Computed values

r2SCAN run on MgNi6Zn6 (Immm, #71) finished: interband ε2 (0.5 eV) = 46, interband ε2 (0.75 eV) = 44, interband ε2 (1 eV) = 51, interband ε2 (1.25 eV) = 41, interband ε2 (1.5 eV) = 27, interband ε2 (2 eV) = 13
r2SCAN run on Ca2Rh3CuSb4 (P-4m2, #115) finished: interband ε2 (3 eV) = 6.7, interband ε2 (5 eV) = 8.0
r2SCAN run on SrMg11 (I41/amd, #141) finished: interband ε2 (3 eV) = 3.5, interband ε2 (5 eV) = 0.86
r2SCAN run on Y3TiNi8 (R3m, #160) finished: interband ε2 (0.5 eV) = 86, interband ε2 (0.75 eV) = 76, interband ε2 (1 eV) = 55, interband ε2 (1.25 eV) = 43, interband ε2 (1.5 eV) = 38, interband ε2 (2 eV) = 22
r2SCAN run on Ti4Sn2CO (P-3m1, #164) finished: interband ε2 (3 eV) = 12, interband ε2 (5 eV) = 12
r2SCAN run on Ni2FeGa (Fm-3m) finished: interband ε2 (0.5 eV) = 27, interband ε2 (0.75 eV) = 11, interband ε2 (1 eV) = 9.0, interband ε2 (1.25 eV) = 5.6, interband ε2 (1.5 eV) = 11, interband ε2 (2 eV) = 21
r2SCAN run on Mg4In3Ga3 (I-43d, #220) finished: interband ε2 (0.5 eV) = 211, interband ε2 (0.75 eV) = 102, interband ε2 (1 eV) = 68, interband ε2 (1.25 eV) = 66, interband ε2 (1.5 eV) = 67, interband ε2 (2 eV) = 30
r2SCAN run on Sc2FeRh5B2 (P4/mbm) finished: interband ε2 (0.5 eV) = 34, interband ε2 (0.75 eV) = 31, interband ε2 (1 eV) = 33, interband ε2 (1.25 eV) = 29, interband ε2 (1.5 eV) = 28, interband ε2 (2 eV) = 25
r2SCAN run on ZrPt2Al4 (Pnma) finished: interband ε2 (3 eV) = 16, interband ε2 (5 eV) = 8.0
r2SCAN run on Ca3PdZn (P21/m, #11) finished: interband ε2 (0.5 eV) = 87, interband ε2 (0.75 eV) = 49, interband ε2 (1 eV) = 35, interband ε2 (1.25 eV) = 21, interband ε2 (1.5 eV) = 14, interband ε2 (2 eV) = 7.8
r2SCAN run on LaCu8Al4 (I4/mmm) finished: interband ε2 (3 eV) = 12, interband ε2 (5 eV) = 7.5
r2SCAN run on Sc4NiPd3 (P4/mmm) finished: interband ε2 (0.5 eV) = 12, interband ε2 (0.75 eV) = 12, interband ε2 (1 eV) = 17, interband ε2 (1.25 eV) = 8.8, interband ε2 (1.5 eV) = 5.6, interband ε2 (2 eV) = 6.4
r2SCAN run on TiCuSiAs (P4/nmm, #129) finished: interband ε2 (3 eV) = 17, interband ε2 (5 eV) = 13
r2SCAN run on Mg3Pd2Cu (Cmmm, #65) finished: interband ε2 (0.5 eV) = 73, interband ε2 (0.75 eV) = 35, interband ε2 (1 eV) = 15, interband ε2 (1.25 eV) = 7.1, interband ε2 (1.5 eV) = 4.5, interband ε2 (2 eV) = 4.9
r2SCAN run on MgCu4Al (F-43m) finished: interband ε2 (0.5 eV) = 61, interband ε2 (0.75 eV) = 24, interband ε2 (1 eV) = 13, interband ε2 (1.25 eV) = 9.3, interband ε2 (1.5 eV) = 11, interband ε2 (2 eV) = 23
r2SCAN run on SrMg11Au (C2/m, #12) finished: interband ε2 (3 eV) = 4.9, interband ε2 (5 eV) = 1.3
r2SCAN run on YSc5S6 (C2/m) finished: interband ε2 (3 eV) = 1.0, interband ε2 (5 eV) = 4.5
r2SCAN run on Ta2Ru5As (Pbam, #55) finished: interband ε2 (0.5 eV) = 36, interband ε2 (0.75 eV) = 54, interband ε2 (1 eV) = 30, interband ε2 (1.25 eV) = 24, interband ε2 (1.5 eV) = 32, interband ε2 (2 eV) = 27
r2SCAN run on TiNbWIr (F-43m, #216) finished: interband ε2 (0.5 eV) = 31, interband ε2 (0.75 eV) = 57, interband ε2 (1 eV) = 42, interband ε2 (1.25 eV) = 42, interband ε2 (1.5 eV) = 55, interband ε2 (2 eV) = 42
r2SCAN run on Au7In2Ge2 (C2/m, #12) finished: interband ε2 (0.5 eV) = 120, interband ε2 (0.75 eV) = 81, interband ε2 (1 eV) = 57, interband ε2 (1.25 eV) = 46, interband ε2 (1.5 eV) = 40, interband ε2 (2 eV) = 26
r2SCAN run on Zr2Ni2Bi (P4/mbm, #127) finished: interband ε2 (0.5 eV) = 40, interband ε2 (0.75 eV) = 46, interband ε2 (1 eV) = 52, interband ε2 (1.25 eV) = 33, interband ε2 (1.5 eV) = 26, interband ε2 (2 eV) = 25
r2SCAN run on ErNiAl4 (Cmcm, #63) finished: interband ε2 (3 eV) = 19, interband ε2 (5 eV) = 8.0
r2SCAN run on CaIrGe3 (I4mm, #107) finished: interband ε2 (0.5 eV) = 42, interband ε2 (0.75 eV) = 36, interband ε2 (1 eV) = 35, interband ε2 (1.25 eV) = 37, interband ε2 (1.5 eV) = 45, interband ε2 (2 eV) = 14
r2SCAN run on Mg8Ag2Ga (Immm, #71) finished: interband ε2 (0.5 eV) = 73, interband ε2 (0.75 eV) = 48, interband ε2 (1 eV) = 27, interband ε2 (1.25 eV) = 30, interband ε2 (1.5 eV) = 42, interband ε2 (2 eV) = 30